Relaxed structures from a DFT study of these cases:
- an O vacancy with added S near the interface of monoclinic HfO2(001) on amorphous SiO2
- an O vacancy near the interface of monoclinic HfO2(001) on amorphous SiO2

They can include metastable forms and reference structures, such as a clean host or a free molecule. Learned potentials proposed many of the starting structures, and made any amorphous part.

A periodic cell (Hf50O177SSi39, charge +1, net moment 1 μB), relaxed in r2SCAN:
267
Lattice="11.4649 0 0 0.1224 11.5557 0 0 0 26.6217" pbc="T T T"
O 0.532 4.086 0.035
O 10.492 1.842 0.081
O 2.895 8.652 0.091
O 7.949 8.854 0.105
O 3.45 11.325 0.079
O 1.192 6.736 0.212
O 6.142 4.168 0.284
O 2.782 2.3 0.503
O 9.662 5.302 0.539
O 0.6 9.318 0.513
O 7.457 0.265 0.612
O 5.483 7.016 0.743
Hf 5.684 11.412 0.662
Hf 3.571 6.792 0.93
Hf 10.006 9.029 0.963
Hf 0.782 2.248 1.196
Hf 7.754 4.512 1.212
Hf 9.131 0.802 1.38
Hf 4.724 3.202 1.367
Hf 2.416 10.115 1.538
Hf 0.144 5.593 1.569
O 3.613 4.914 1.739
Hf 6.84 8.006 1.663
O 1.193 0.326 1.762
O 8.311 2.708 1.788
O 5.862 9.742 1.878
O 10.649 7.372 2
O 5.485 1.467 2.359
O 10.143 10.709 2.395
O 0.926 3.788 2.524
O 7.764 6.183 2.45
O 3.303 8.372 2.565
O 10.821 1.769 2.724
O 8.629 8.689 2.716
O 6.306 4.048 2.806
O 1.681 6.293 2.822
O 3.869 10.99 2.763
O 3.561 2.877 3.224
O 10.346 5.139 3.232
O 8.155 0.58 3.274
O 1.263 9.76 3.274
O 5.904 7.604 3.486
Hf 0.229 0.027 3.636
Hf 7.159 2.318 3.658
Hf 2.637 4.643 3.676
Hf 9.515 6.99 3.695
Hf 4.85 9.371 3.724
Hf 3.992 1.076 4.006
Hf 10.874 3.374 4.128
Hf 6.338 5.712 4.149
Hf 1.786 7.953 4.113
Hf 8.693 10.325 4.077
O 1.953 0.824 4.388
O 6.675 10.053 4.441
O 8.867 3.065 4.491
O 4.338 5.428 4.459
O 11.243 7.582 4.565
O 5.886 1.339 5.028
O 10.569 10.572 5.046
O 1.321 3.665 5.076
O 8.238 5.952 5.106
O 3.667 8.274 5.155
O 11.164 1.494 5.326
O 4.388 10.748 5.332
O 6.613 3.811 5.372
O 2.083 6.108 5.406
O 8.968 8.412 5.37
O 3.616 2.073 5.896
O 10.514 4.411 5.947
O 1.386 8.988 5.926
O 8.303 11.326 5.918
O 5.98 6.628 6.042
Hf 1.61 1.771 6.258
Hf 8.498 4.086 6.322
Hf 3.952 6.411 6.344
Hf 10.871 8.652 6.331
Hf 6.306 10.984 6.257
Hf 9.926 0.443 6.692
Hf 5.34 2.778 6.686
Hf 0.785 5.103 6.747
Hf 3.123 9.687 6.726
Hf 7.727 7.371 6.767
O 2.134 11.466 7.013
O 8.992 2.263 7.114
O 4.396 4.574 7.11
O 6.746 9.153 7.094
O 11.338 6.898 7.237
O 6.244 1.078 7.644
O 1.663 3.402 7.673
O 10.916 10.311 7.655
O 8.597 5.689 7.757
O 4.032 7.994 7.771
O 0.118 1.329 7.941
O 4.819 10.553 7.905
O 7.041 3.658 7.983
O 2.47 5.97 8.024
O 9.372 8.237 8.043
O 8.859 0.113 8.525
O 4.308 2.467 8.531
O 2.04 9.342 8.524
O 11.156 4.76 8.595
O 6.69 7.065 8.683
Hf 7.937 1.906 8.882
Hf 3.374 4.284 8.91
Hf 5.713 8.84 8.915
Hf 1.093 11.141 8.856
Hf 10.244 6.563 9.065
Hf 4.802 0.612 9.221
Hf 0.123 2.96 9.306
Hf 7.137 5.235 9.415
Hf 2.509 7.581 9.44
Hf 9.417 9.87 9.37
O 2.764 0.319 9.575
O 7.425 9.581 9.734
O 9.65 2.492 9.832
O 5.121 4.914 9.852
O 0.554 7.13 9.938
O 2.019 3.297 10.217
O 11.308 10.159 10.228
O 6.641 0.857 10.25
O 8.987 5.403 10.378
O 4.471 7.772 10.409
O 0.485 1.055 10.548
O 7.354 3.317 10.534
O 5.155 10.27 10.497
O 2.869 5.658 10.635
O 9.707 7.944 10.752
O 4.388 1.642 11.026
O 2.163 8.857 11.136
Hf 2.405 1.516 11.185
O 11.279 3.895 11.241
O 9.014 10.967 11.171
O 6.734 6.128 11.517
Hf 9.239 3.646 11.58
Hf 4.738 5.883 11.645
Hf 7.091 10.497 11.606
Hf 0.109 8.264 11.746
Hf 6.188 2.223 11.809
Hf 3.949 9.329 11.849
Hf 10.807 11.546 11.873
Hf 1.543 4.686 12.036
Hf 8.396 7.047 12.405
O 7.475 8.78 12.392
O 5.022 3.863 12.49
O 1.487 6.914 12.606
O 10.983 9.826 12.741
O 9.645 1.697 12.762
O 2.554 2.96 12.762
S 2.754 11.301 12.792
O 7.239 0.69 12.872
O 4.055 7.693 13.04
O 7.625 3.101 13.058
O 9.367 4.961 13.055
O 5.358 10.569 13.075
O 10.476 7.092 13.225
O 3.294 5.401 13.284
O 0.45 0.614 13.448
Si 3.987 3.114 13.543
O 4.797 1.627 13.633
Si 2.737 6.888 13.639
Si 8.275 1.732 13.654
O 0.484 4.82 13.665
Si 10.573 5.583 13.958
Si 4.989 0.07 14.305
O 7.985 6.832 14.349
O 1.434 9.776 14.461
Si 0.68 11.232 14.752
O 3.837 3.527 15.052
O 2.316 7.384 15.12
O 6.208 0.238 15.335
O 8.229 1.708 15.274
O 10.671 10.93 15.349
O 3.989 11.055 15.299
O 10.34 5.284 15.53
O 8.957 8.936 15.517
Si 1.578 8.723 15.691
Si 8.163 7.536 15.78
O 1.483 0.332 15.923
Si 6.905 1.387 16.223
O 11.512 8.532 16.154
Si 10.263 9.589 16.171
O 5.973 2.723 16.39
O 6.721 7.802 16.426
Si 4.574 3.564 16.485
Si 2.9 11.064 16.482
O 4.732 5.138 16.8
O 2.466 9.518 16.8
O 8.959 6.754 16.988
Si 10.198 5.72 17.086
O 3.515 2.905 17.493
O 0.131 6.391 17.541
O 7.202 0.774 17.685
O 4.561 7.699 17.703
O 9.966 9.994 17.679
O 3.364 0.262 17.77
Si 6.079 8.299 17.81
O 6.354 9.883 17.88
Si 4.188 6.135 17.968
O 9.953 4.574 18.244
O 2.608 5.992 18.182
Si 3.032 1.708 18.446
O 1.448 1.776 18.714
Si 6.989 11.107 18.734
Si 1.147 6.278 18.786
O 6.671 7.676 19.199
Si 9.956 10.53 19.186
O 10.742 0.301 19.299
O 4.989 5.638 19.279
O 8.381 10.782 19.517
O 1.14 7.656 19.61
Si 10.669 4.295 19.711
O 0.639 5.055 19.712
Si 0.32 1.415 19.823
O 3.902 1.835 19.787
O 5.83 11.437 19.8
O 10.901 2.739 20.034
Si 6.159 6.415 20.072
O 10.643 9.406 20.131
O 7.399 5.436 20.341
Si 0.651 8.857 20.547
O 1.781 10.031 20.459
Si 4.753 0.813 20.701
O 9.804 4.848 20.964
O 1.103 0.912 21.17
O 5.489 6.817 21.503
O 3.744 11.524 21.533
O 5.808 1.677 21.557
Si 8.332 4.986 21.581
Si 2.149 11.176 21.565
O 5.235 4.184 21.989
O 7.755 3.555 22.148
O 0.559 8.384 22.096
Si 6.249 2.98 22.381
Si 5.041 5.687 22.572
O 8.293 6.149 22.735
O 1.687 10.57 23.019
O 3.542 5.82 23.093
Si 0.738 9.287 23.422
O 6.074 2.487 23.924
O 5.987 5.812 23.883
Si 7.381 6.58 24.021
O 10.766 9.768 23.965
O 10.145 0.681 24.305
O 7.117 8.151 24.265
O 11.239 2.98 24.393
O 1.696 4.7 24.35
O 8.277 10.413 24.49
O 3.538 1.427 24.576
Si 3.211 5.178 24.551
O 1.347 8.379 24.608
O 10.687 5.493 24.749
Si 9.809 10.754 24.791
Si 4.807 2.435 24.899
O 4.12 3.886 24.942
Si 0.321 4.358 25.045
Si 11.095 1.606 25.181
Si 7.275 9.411 25.285
O 8.125 6.016 25.36
O 1.129 1.071 25.659
O 3.458 6.231 25.696
O 5.942 10.196 25.711
Si 9.683 6.212 25.785
Si 2.762 1.094 25.963
O 10.143 7.72 26.009
Si 1.395 8.218 26.201
O 5.214 1.829 26.37
O 9.977 10.772 26.413

A periodic cell (Hf50O177SSi39, charge +2), relaxed in r2SCAN:
267
Lattice="11.4649 0 0 0.1224 11.5557 0 0 0 26.6217" pbc="T T T"
O 0.536 4.066 0.046
O 10.491 1.82 0.098
O 2.889 8.627 0.088
O 7.942 8.836 0.117
O 3.447 11.308 0.089
O 1.178 6.723 0.203
O 6.141 4.148 0.304
O 2.789 2.281 0.521
O 9.654 5.283 0.539
O 0.597 9.3 0.5
O 7.452 0.235 0.637
Hf 5.677 11.387 0.673
O 5.472 6.992 0.758
Hf 3.56 6.765 0.931
Hf 10.005 9.006 0.961
Hf 0.784 2.222 1.205
Hf 7.758 4.482 1.224
Hf 9.129 0.775 1.389
Hf 4.722 3.177 1.38
Hf 2.409 10.085 1.533
Hf 0.141 5.571 1.567
Hf 6.835 7.979 1.668
O 1.192 0.299 1.777
O 8.302 2.676 1.808
O 3.613 4.888 1.763
O 5.852 9.71 1.894
O 10.646 7.347 2.009
O 5.48 1.442 2.382
O 10.136 10.682 2.406
O 0.922 3.76 2.542
O 7.758 6.153 2.461
O 3.296 8.342 2.574
O 10.821 1.739 2.74
O 8.622 8.659 2.728
O 6.301 4.019 2.824
O 1.675 6.259 2.831
O 3.859 10.957 2.777
O 3.547 2.838 3.248
O 10.34 5.103 3.239
O 8.153 0.549 3.296
O 1.245 9.716 3.264
O 5.899 7.565 3.506
Hf 0.339 11.539 3.637
Hf 7.144 2.28 3.669
Hf 2.627 4.604 3.686
Hf 9.507 6.954 3.691
Hf 4.84 9.332 3.733
Hf 3.98 1.035 4.021
Hf 10.87 3.339 4.137
Hf 1.78 7.919 4.11
Hf 8.678 10.29 4.084
Hf 6.325 5.675 4.156
O 1.942 0.769 4.42
O 8.862 3.036 4.501
O 4.328 5.382 4.491
O 6.662 10.021 4.455
O 11.238 7.528 4.58
O 5.871 1.289 5.052
O 1.319 3.612 5.11
O 8.225 5.909 5.113
O 10.555 10.531 5.057
O 3.658 8.216 5.181
O 11.151 1.455 5.34
O 4.366 10.696 5.347
O 6.594 3.754 5.389
O 2.07 6.057 5.434
O 8.965 8.366 5.384
O 3.603 2.012 5.935
O 1.369 8.975 5.899
O 8.285 11.278 5.942
O 10.513 4.363 5.981
O 5.973 6.559 6.079
Hf 1.598 1.715 6.27
Hf 8.487 4.048 6.32
Hf 10.872 8.601 6.326
Hf 6.283 10.946 6.271
Hf 3.946 6.341 6.364
Hf 9.906 0.412 6.686
Hf 5.33 2.718 6.71
Hf 3.108 9.626 6.735
Hf 0.783 5.047 6.769
Hf 7.732 7.316 6.765
O 8.972 2.228 7.128
O 4.347 4.495 7.148
O 6.717 9.091 7.085
O 2.133 11.414 7.056
O 11.339 6.84 7.258
O 6.221 1.021 7.681
O 1.657 3.34 7.733
O 10.884 10.271 7.664
O 8.608 5.638 7.76
O 4.016 7.947 7.818
O 4.78 10.499 7.923
O 0.104 1.272 7.956
O 7.018 3.618 7.987
O 2.463 5.927 8.061
O 9.384 8.18 8.053
O 8.866 0.1 8.534
O 1.924 9.223 8.474
O 4.304 2.397 8.6
O 11.215 4.727 8.684
O 6.72 7.022 8.7
Hf 7.912 1.868 8.878
Hf 3.318 4.157 8.943
Hf 5.732 8.79 8.902
Hf 1.075 11.068 8.851
Hf 10.269 6.514 9.072
Hf 4.709 0.533 9.276
Hf 9.433 9.84 9.316
Hf 0.131 2.859 9.358
Hf 7.103 5.176 9.402
Hf 2.518 7.515 9.422
O 7.46 9.611 9.65
O 2.7 0.245 9.652
O 9.618 2.456 9.864
O 5.08 4.816 9.862
O 0.529 7.264 9.995
O 6.593 0.841 10.286
O 2.035 3.036 10.337
O 8.968 5.357 10.347
O 11.286 10.066 10.288
O 4.615 7.555 10.438
O 0.432 0.966 10.545
O 7.312 3.272 10.539
O 5.249 10.244 10.465
O 2.767 5.528 10.637
O 9.551 7.945 10.823
O 2.881 9.152 10.827
O 9.01 10.98 11.122
O 4.301 1.42 11.19
O 11.238 3.778 11.288
Hf 2.288 1.189 11.455
Hf 7.115 10.588 11.487
Hf 9.188 3.668 11.572
Hf 4.688 5.772 11.643
O 6.71 5.954 11.565
Hf 6.126 2.207 11.823
Hf 11.38 8.345 11.837
Hf 10.625 0.025 11.903
Hf 1.557 4.472 12.013
Hf 4.596 9.064 12.012
O 6.868 8.668 12.129
S 2.289 10.108 12.052
Hf 8.228 7.076 12.349
O 4.923 3.808 12.523
O 1.561 7.333 12.511
O 10.781 9.91 12.85
O 7.234 0.701 12.883
O 9.666 1.666 12.868
O 2.503 2.801 12.88
O 7.62 3.096 13.048
O 9.278 5.085 13.011
O 4.172 7.473 13.141
O 5.439 10.638 13.083
O 0.822 0.649 13.185
O 3.064 5.381 13.242
O 10.395 7.209 13.249
O 0.447 5.038 13.515
Si 3.941 3.051 13.613
Si 2.666 6.931 13.607
O 4.779 1.61 13.691
Si 8.255 1.738 13.689
Si 10.509 5.691 13.908
Si 5.036 0.082 14.327
O 7.958 7.13 14.294
O 1.503 9.988 14.426
Si 0.805 11.456 14.63
O 3.807 3.561 15.087
O 2.256 7.511 15.07
O 3.869 11.08 15.074
O 10.753 11.218 15.168
O 8.167 1.72 15.303
O 6.151 0.234 15.453
O 10.344 5.369 15.482
O 8.928 9.249 15.483
Si 1.558 8.883 15.62
Si 8.204 7.801 15.742
O 1.548 0.567 15.834
O 11.467 8.763 16.022
Si 10.29 9.902 16.047
Si 6.865 1.423 16.29
O 5.944 2.764 16.405
O 6.764 7.942 16.423
Si 2.91 11.195 16.38
Si 4.567 3.638 16.514
O 4.768 5.217 16.756
O 2.428 9.676 16.755
O 9.07 7.001 16.875
Si 10.248 5.9 17.023
O 0.187 6.574 17.457
O 10.082 10.39 17.546
O 3.503 0.396 17.594
O 3.513 3.041 17.564
O 4.579 7.77 17.66
O 7.171 0.853 17.762
Si 6.088 8.375 17.815
Si 4.208 6.207 17.926
O 6.336 9.959 17.892
O 2.627 6.057 18.098
O 9.978 4.776 18.193
Si 3.094 1.747 18.426
O 1.515 1.693 18.711
Si 1.194 6.433 18.717
Si 6.996 11.143 18.778
Si 10.005 10.654 19.13
O 4.985 5.701 19.245
O 6.666 7.728 19.196
O 10.717 0.432 19.454
O 1.287 7.809 19.538
O 8.419 10.78 19.474
Si 10.698 4.449 19.656
O 0.634 5.264 19.676
O 3.974 1.813 19.756
Si 0.372 1.516 19.856
O 11.027 2.901 19.924
O 10.707 9.439 19.94
O 5.867 11.405 19.892
Si 6.15 6.46 20.064
O 7.386 5.475 20.328
Si 0.704 8.971 20.477
O 1.78 10.195 20.452
Si 4.788 0.827 20.741
O 9.8 4.904 20.921
O 1.141 1.063 21.231
O 5.468 6.837 21.495
O 3.631 0.046 21.596
O 5.849 1.708 21.562
Si 8.335 5.028 21.559
Si 2.149 11.29 21.607
O 5.242 4.198 21.983
O 0.563 8.485 22.023
O 7.771 3.599 22.146
Si 6.271 3.012 22.391
Si 5.037 5.7 22.566
O 8.298 6.186 22.717
O 1.665 10.634 23.034
O 3.54 5.811 23.099
Si 0.734 9.322 23.397
O 6.09 2.505 23.932
O 5.991 5.821 23.87
Si 7.386 6.586 24.011
O 10.752 9.759 23.957
O 10.145 0.668 24.319
O 7.115 8.151 24.271
O 11.23 2.967 24.407
O 1.703 4.665 24.355
O 8.268 10.413 24.508
O 3.55 1.416 24.588
Si 3.215 5.156 24.551
O 1.344 8.394 24.579
O 10.7 5.482 24.757
Si 9.804 10.742 24.796
Si 4.823 2.425 24.907
O 4.13 3.873 24.955
Si 0.326 4.34 25.053
Si 11.093 1.592 25.194
O 8.129 6.003 25.343
Si 7.271 9.402 25.296
O 1.133 1.07 25.679
O 3.45 6.207 25.703
O 5.934 10.178 25.727
Si 9.681 6.193 25.781
Si 2.77 1.083 25.971
O 10.137 7.703 26.013
Si 1.389 8.203 26.176
O 5.222 1.81 26.381
O 9.973 10.753 26.422

A periodic cell (Hf50O177SSi39, charge +2), relaxed in r2SCAN:
267
Lattice="11.4649 0 0 0.1224 11.5557 0 0 0 26.6217" pbc="T T T"
O 0.529 4.083 0.019
O 10.484 1.842 0.067
O 2.892 8.647 0.075
O 7.949 8.862 0.098
O 3.443 11.321 0.071
O 1.19 6.732 0.204
O 6.126 4.162 0.274
O 2.777 2.296 0.495
O 9.666 5.296 0.54
O 0.599 9.316 0.495
O 7.452 0.272 0.593
Hf 5.682 11.412 0.638
O 5.486 7.016 0.726
Hf 3.573 6.79 0.907
Hf 10.005 9.029 0.947
Hf 0.776 2.248 1.177
Hf 7.745 4.516 1.19
Hf 9.126 0.803 1.36
Hf 4.712 3.198 1.353
Hf 2.41 10.111 1.519
Hf 0.141 5.59 1.552
Hf 6.838 8.01 1.645
O 3.607 4.915 1.733
O 1.188 0.324 1.752
O 8.304 2.713 1.78
O 5.859 9.746 1.871
O 10.649 7.373 1.993
O 5.48 1.47 2.357
O 7.76 6.185 2.435
O 10.137 10.713 2.384
O 0.922 3.788 2.511
O 3.298 8.373 2.554
O 10.817 1.769 2.714
O 8.626 8.69 2.707
O 6.303 4.053 2.796
O 1.672 6.293 2.818
O 3.858 10.989 2.76
O 3.552 2.875 3.219
O 10.339 5.136 3.222
O 8.143 0.578 3.255
O 1.253 9.756 3.259
O 5.897 7.603 3.471
Hf 0.227 0.025 3.616
Hf 7.152 2.316 3.637
Hf 2.633 4.644 3.657
Hf 9.512 6.988 3.676
Hf 4.846 9.371 3.706
Hf 3.989 1.075 3.993
Hf 10.87 3.374 4.108
Hf 6.332 5.715 4.126
Hf 1.781 7.953 4.092
Hf 8.692 10.328 4.055
O 1.949 0.823 4.386
O 6.674 10.047 4.439
O 8.863 3.053 4.492
O 4.333 5.429 4.453
O 11.24 7.579 4.56
O 5.88 1.339 5.026
O 10.563 10.572 5.031
O 1.313 3.663 5.066
O 8.227 5.951 5.092
O 3.662 8.271 5.148
O 11.161 1.496 5.324
O 4.384 10.745 5.327
O 6.604 3.809 5.366
O 2.077 6.107 5.397
O 8.963 8.413 5.363
O 3.613 2.073 5.9
O 10.507 4.427 5.926
O 1.385 8.995 5.913
O 8.301 11.347 5.899
O 5.973 6.64 6.028
Hf 1.609 1.773 6.242
Hf 6.307 10.988 6.237
Hf 8.496 4.091 6.298
Hf 3.949 6.419 6.319
Hf 10.87 8.656 6.308
Hf 9.923 0.447 6.67
Hf 5.338 2.777 6.675
Hf 0.778 5.102 6.72
Hf 7.718 7.377 6.743
Hf 3.12 9.688 6.71
O 2.129 11.466 7.013
O 9.024 2.287 7.14
O 4.396 4.578 7.101
O 6.755 9.165 7.101
O 11.341 6.903 7.238
O 6.251 1.087 7.645
O 10.909 10.321 7.631
O 1.657 3.412 7.659
O 8.585 5.701 7.74
O 4.029 7.997 7.773
O 4.824 10.559 7.898
O 0.117 1.326 7.954
O 7.038 3.66 7.97
O 2.462 5.987 8.011
O 9.367 8.234 8.037
O 8.837 0.111 8.503
O 2.032 9.335 8.516
O 4.305 2.468 8.561
O 11.126 4.747 8.576
O 6.667 7.068 8.671
Hf 1.094 11.131 8.842
Hf 7.942 1.915 8.872
Hf 3.375 4.306 8.877
Hf 5.699 8.842 8.903
Hf 10.247 6.568 9.039
Hf 4.838 0.601 9.212
Hf 0.1 2.958 9.289
Hf 9.39 9.874 9.325
Hf 7.127 5.239 9.375
Hf 2.5 7.579 9.427
O 2.793 0.29 9.567
O 7.408 9.562 9.748
O 5.119 4.94 9.839
O 9.652 2.431 9.897
O 0.552 7.119 9.944
O 1.999 3.334 10.182
O 11.274 10.138 10.179
O 6.674 0.856 10.256
O 8.984 5.383 10.331
O 4.435 7.805 10.445
O 7.336 3.342 10.522
O 5.134 10.268 10.5
O 0.529 1.031 10.578
O 2.872 5.667 10.612
O 9.697 7.911 10.778
Hf 2.473 1.591 11.07
O 4.444 1.572 11.071
O 2.11 8.916 11.138
O 9.005 10.943 11.142
O 11.282 3.902 11.23
Hf 9.242 3.735 11.524
O 6.752 6.161 11.519
Hf 4.756 5.905 11.615
Hf 7.064 10.49 11.599
Hf 0.096 8.231 11.748
Hf 6.252 2.207 11.832
Hf 10.784 11.492 11.806
Hf 3.871 9.368 11.855
Hf 1.551 4.705 12.021
Hf 8.384 7.084 12.447
O 5.101 3.864 12.49
O 7.453 8.815 12.453
O 1.504 6.904 12.594
O 2.608 3.002 12.709
O 11.037 9.83 12.736
O 7.269 0.634 12.887
S 2.648 11.535 12.908
O 9.825 1.405 13.001
O 7.838 2.981 12.987
O 9.376 5.013 13.036
O 5.211 10.653 13.033
O 4.013 7.771 13.073
O 3.345 5.419 13.238
O 0.89 0.316 13.337
O 10.495 7.125 13.271
Si 4.028 3.146 13.53
O 0.486 4.825 13.649
Si 2.747 6.878 13.642
Si 8.376 1.6 13.688
O 4.845 1.662 13.667
Si 10.583 5.599 13.971
Si 4.981 0.097 14.33
O 7.997 6.834 14.38
O 1.551 9.596 14.438
Si 0.768 11.008 14.749
O 3.838 3.566 15.034
O 2.309 7.234 15.16
O 10.704 10.859 15.188
O 6.234 0.178 15.32
O 8.23 1.668 15.299
O 3.997 11.078 15.339
O 10.358 5.285 15.54
O 8.973 8.925 15.554
Si 1.632 8.597 15.736
Si 8.178 7.524 15.819
O 1.465 0.158 15.949
Si 6.902 1.337 16.229
O 11.549 8.552 16.188
Si 10.287 9.597 16.155
O 5.948 2.657 16.365
O 6.733 7.786 16.45
Si 4.559 3.51 16.481
Si 2.93 10.972 16.535
O 2.551 9.405 16.804
O 4.755 5.061 16.858
O 8.986 6.746 17.015
Si 10.225 5.71 17.107
O 3.478 2.797 17.43
O 0.159 6.388 17.551
O 10.039 10.168 17.609
O 7.186 0.735 17.694
O 4.566 7.639 17.703
O 3.328 0.176 17.837
Si 6.066 8.271 17.828
O 6.301 9.862 17.884
Si 4.203 6.08 18.001
O 2.621 5.933 18.188
O 9.981 4.569 18.264
Si 3.014 1.655 18.46
O 1.434 1.734 18.736
Si 6.975 11.066 18.741
Si 1.175 6.267 18.802
O 6.668 7.668 19.215
Si 9.967 10.534 19.172
O 4.995 5.621 19.326
O 10.707 0.313 19.41
O 8.379 10.703 19.483
O 1.215 7.659 19.602
Si 10.683 4.305 19.743
O 0.648 5.071 19.746
O 3.916 1.819 19.773
O 5.841 11.414 19.825
Si 0.32 1.416 19.879
O 10.666 9.349 20.024
O 10.924 2.755 20.074
Si 6.17 6.41 20.102
O 7.415 5.437 20.36
Si 0.671 8.855 20.519
O 1.772 10.056 20.454
Si 4.763 0.805 20.708
O 9.814 4.86 20.988
O 1.122 0.928 21.216
O 5.509 6.822 21.53
O 3.752 11.521 21.542
O 5.815 1.679 21.553
Si 8.34 4.981 21.604
Si 2.157 11.176 21.582
O 5.248 4.185 21.993
O 0.541 8.395 22.068
O 7.767 3.545 22.157
Si 6.258 2.977 22.383
Si 5.045 5.683 22.584
O 8.29 6.134 22.767
O 1.698 10.55 23.025
O 3.538 5.811 23.082
Si 0.733 9.275 23.409
O 6.073 2.482 23.924
O 5.974 5.801 23.908
Si 7.368 6.567 24.042
O 10.765 9.761 23.958
O 10.142 0.675 24.29
O 1.68 4.707 24.333
O 7.113 8.14 24.27
O 11.232 2.977 24.377
Si 3.199 5.169 24.536
O 8.274 10.409 24.477
O 3.534 1.415 24.566
O 1.336 8.354 24.59
O 10.668 5.486 24.741
Si 9.807 10.75 24.776
Si 4.799 2.428 24.887
O 4.101 3.873 24.932
Si 0.31 4.356 25.029
Si 11.088 1.603 25.165
Si 7.274 9.409 25.274
O 8.107 6.009 25.391
O 1.122 1.073 25.654
O 3.453 6.219 25.684
O 5.938 10.193 25.7
Si 9.675 6.205 25.784
Si 2.756 1.09 25.951
O 10.136 7.713 26.004
Si 1.391 8.211 26.183
O 5.203 1.823 26.363
O 9.973 10.772 26.401
